Calculations on tetragonal K4CrAsP2 (I4/m, no. 87) with r2SCAN+rVV10 yield a largest atomic moment of 2.63 μB, a magnetisation of 0.11 T, a size of the spin polarisation at Fermi level of 100 % and a lead of parallel spins over the best other order of 26.2 meV per magnetic atom. With r2SCAN meta-GGA, we obtain for RbNi2N (Fd-3m) a volume of 18.2 Å³/atom. Calculations on cubic Ti5O8 (F-43m, no. 216) with r2SCAN meta-GGA yield a calculated band gap of 0.00 eV. Calculations on monoclinic LiY5Mo2O12 (Cm, no. 8) with r2SCAN+U yield a volume of 12.7 Å³/atom. Calculations on cubic Ti3VC4 (Pm-3m, no. 221) with r2SCAN meta-GGA yield a net moment of 0.00 μB/atom. Calculations on HfZrCo4 (F-43m) (double counting: fixed, kelvin: 600) with PBEsol+DMFT at 600 K with a fixed double counting, paramagnetic yield a paramagnet's gap by DMFT of 0.0 eV, a mass enhancement by DMFT of 1.5, an electronic heat capacity coefficient γ by DMFT, per formula unit of 30.0 mJ/(mol K²), a paramagnet's largest lasting local moment along one axis by DMFT of 0.3 μB and a largest instantaneous local moment along one axis by DMFT of 1.49 μB. Calculations on Li2AlB2F2 (R3m) with DFT (PBE) yield a volume of 9.6 Å³/atom. Calculations on monoclinic RbCo2TaS4 (Cm, no. 8) with r2SCAN+rVV10 yield a largest atomic moment of 1.73 μB, a magnetisation of 0.00 T and a lead of parallel spins over the best other order of -17 meV per magnetic atom.